## ordered Hf0.5Zr0.5O2 in Pc, Ga substituting for Hf (Ga_Hf), polar orthorhombic phase, Hf and Zr in alternate (001) planes, charge 0, spin 1/2, about C1 symmetry, nucleus: Hf with 7 O at 2.02 to 2.36 Å, 2.36 Å from the atom with the most spin
HSE06 results
remark: a lower, rearranged state exists; the isotropic part lacks core polarization
¹⁷⁷Hf principal hyperfine coupling constant (smallest in magnitude): -11.6 MHz
intermediate-magnitude principal value of the ¹⁷⁷Hf hyperfine tensor: -12.3 MHz
¹⁷⁷Hf principal hyperfine coupling constant (largest in magnitude): -13.4 MHz

## amorphous form of InGaZnO4, O atom (neighbours Ga at 1.91 Å (which has 5 O), In at 2.16 Å (4 O), In at 2.20 Å (5 O); 4.4 Å from the defect) at an O vacancy holding one H (charge 0; as H on metal; the missing O was bonded to 1 In, 1 Ga and 1 Zn; nearest metals Ga at 1.8 Å, Zn at 2.1 Å, In at 2.5 Å, Zn at 2.7 Å and Zn at 3.2 Å)
r2SCAN results
remark: not checked against measurements; a learned potential made the glass; it may ionize in a larger cell; this form is never the stable one in HSE06
isotropic component of the ¹⁷O hyperfine tensor: -53.6 MHz
¹⁷O hyperfine principal value (smallest in magnitude): -40.3 MHz
principal ¹⁷O HFCC (middle in magnitude): -40.8 MHz
principal ¹⁷O hyperfine coupling constant of largest magnitude: -79.7 MHz

## the aqueous cleavage of the Si-H bond of Si(OSiH3)3-H (a cluster model of silicon's native oxide) by HO2⁻ (keeping its O-O bond), 3 further explicit waters, etchant at 1 mol/L, associative path
PBE0-D3(BJ)/SMD//B3LYP-D4 results
remark: this method missed its lab check
ΔGRC relative to isolated reactants (T = 25 °C): 29.1 kJ mol⁻¹
G(TS1) − G(separated reactants) for Si–O formation at 25 °C: 44.0 kJ mol⁻¹
Gibbs free energy change for forming the intermediate adduct from the separated reactants at 25 °C: 6.7 kJ mol⁻¹
relative Gibbs energy of TS2 (Si-H cleavage and H transfer, 25 °C, separated reactants = 0): 45.2 kJ mol⁻¹
free energy of the product complex with respect to the isolated reactants at 25 °C: -57.8 kJ mol⁻¹

## clean Mo(110), reaction MoCl5 → MoCl4* + Cl* at a full inhibitor layer of (dimethylamino)trimethylsilane (bound by SiMe3(NMe2) → SiC5H14N* + ½ H2; 2.0 per nm²), 1.54 nm² cell, gas at 10 Pa
transition-state theory on rev-vdW-DF2//r2SCAN+rVV10 results
remark: not checked against measurements; from a constrained structure, not a true saddle; the inhibitors move aside, over an unknown barrier; with estimated vibrations
decadic logarithm of the reverse reaction rate constant, k in s⁻¹, at 400 °C: 10.3
log10 of the reactive sticking coefficient at 400 °C: 0.0

## fluorinated rutile GeO2(110), with 5.6 terminal F and 5.6 bridging F per nm², etch step *GeF2 + HF(g) → *GeF2-F + H (on 1 O) (HF splitting its H-F bond), at a site with one Ge that starts bonded to O at 1.84, O at 1.84, O at 1.86, O at 1.86, F at 1.92 and F at 1.92 Å, 1.07 nm² cell
r2SCAN+rVV10 results
remark: not checked against measurements; sensitive to the slab's thickness
energy change on adsorption of the intact reactant (negative if bound): -0.36 eV

## P at the coincidence boundary between Rh (111) and hexagonal wurtzite AlN (000-1) terminated by N, one solute atom per 0.75 nm², matched at 4:3 surface cells, rotated by 30°, AlN strained by -0.1% and -0.1%
r2SCAN results
remark: not checked against measurements; an idealized interface, with no sites tried inside the AlN
free-surface segregation energy of a solute from a substitutional site in bulk Rh to the Rh fracture surface (negative if bound): -1.88 eV

## the first transition state in the aqueous oxidation of the Si-Si bond of SiH2(OH)-Si(GeH3)3 (a cluster model of SiGe) by peracetic acid, 3 further explicit waters, etchant at 1 mol/L, multistep oxidation; at this point: Si-O forms and 2 H transfers
B3LYP-D4/C-PCM results
internuclear distance of the scissile Si–Si bond to the leaving group: 2.381 Å
imaginary frequency (absolute value): 536 1/cm
Si-O distance (forming bond): 1.965 Å
angle of the bond being formed to the leaving-group bond: 92 °

## Si(111), with one Cl on each top Si atom, etch step H(g) → H (on the site's own Si), with the surface's Si-Si (the named bond) parted (the first reaction of H• near the Si-Si back bond of (*Si)2SiCl2; once the site has reacted with 1 Cl2), 1.15 nm² cell
r2SCAN+rVV10 results
remark: this method missed its lab check on barriers; an adsorbed atom starts beneath the surface; another bond may react more easily; includes the strain of a crowded layer; its electronic state is in doubt; semilocal DFT tends to lower or remove radicals' barriers; the path was followed in a higher electronic state
Eb,rev: 2.57 eV